Computed values

crystal; space group; functional; energy of formation [eV/atom]
CsAcSe2; P63/mmc; SevenNet-l3i5 (machine-learned potential); -1.8